We ran DFT-PBEsol on Sc3Co4P4 (Immm) and found that its volume is 12.7 Å³/atom.